Within DFT-r2SCAN, KNaLiAs (P-3m1) is found to have a volume of 25.4 Å³/atom. Within DFT-PBEsol, GaNbN2 (P63/mmc) is found to have a calculated least direct gap of 0.55 eV. Cs4B6Bi5Sb6 (R3) was studied in DFT-HSE06, where its calculated band gap equals 0.83 eV. Ta3Bi13H4 (Pmma) was studied in DFT-r2SCAN, where its bulk modulus equals 36 GPa. LaPt2O4 (I41/a) was studied in DFT-r2SCAN, where its density equals 10.70 g/cm³, its energy above competing phases equals -40 meV/atom, its cohesive energy equals 5.59 eV/atom and its states at Fermi level equals 0.52 per eV per atom. Within DFT-r2SCAN, In3GeO6 (Cmc2_1) is found to have a volume of 12.9 Å³/atom. Ba2La2TiNb2O12 (R-3) was studied in DFT-r2SCAN, where its density equals 6.25 g/cm³, its energy above competing phases equals 7 meV/atom and its cohesive energy equals 6.73 eV/atom. ordered Cd0.25Zn0.75S (P-43m) was studied in DFT-r2SCAN, where its electronic permittivity equals 5.46, its lowest optical vibration at Γ equals 71 cm⁻¹ and its highest vibration at Γ, with the longitudinal shift equals 329 cm⁻¹. Within DFT-r2SCAN, Cu3Ge (I4/mmm) is found to have a density of 8.84 g/cm³, an energy above competing phases of 40 meV/atom, a cohesive energy of 3.85 eV/atom and a states at Fermi level of 0.26 per eV per atom. Within DFT-r2SCAN, BaAg6Mg2Ge4O12 (C2/m) is found to have a least plasma energy over polarisations of 0.01 eV, a ratio of the second-greatest to the greatest of the three principal plasma energies of 1, a share of sunlight that a flat surface absorbs of 54 %, a transmittance of daylight through a film 10 nm thick of 97 %, a plasmonic quality −ε1/ε2 at 633 nm of 0.00 and a reflectance at 633 nm of 49 %. Within r2SCAN+rVV10, MgHg2ZnTe4 (I-42m) is found to have a bulk modulus of 44 GPa. Within DFT-r2SCAN, CoNiBe2 (P4/mmm) is found to have a shear modulus of 139 GPa and a Young's modulus of 341 GPa.